With r2SCAN+rVV10, we obtain for tricarbonyl(trimethylenemethane)ruthenium adsorbed on a full inhibitor layer of trimethoxy(phenyl)silane (bound by SiPh(OMe)3 + H* → SiC8H11O2* + CH4O; 2.1 per nm²), less one molecule per cell, on a-SiO2 with a surface OH coverage of 4.1 per nm² (1.45 nm² cell) (remark: one patch of a glass that a learned potential made; the reference layer relaxed to a lower form; the slab has a lower form) a shortest distance from the molecule's H to the surface's O of 2.55 Å, a height of the precursor's Ru above the undisturbed layer's top heavy atom of -1.7 Å and a net Bader charge of the adsorbed molecule of -0.02 e.